compound & symmetry & functional & calculated band gap [eV] \\
\hline
orthorhombic CuAlTeS & I2$_1$2$_1$2$_1$ & DFT-HSE06 & 1.77 \\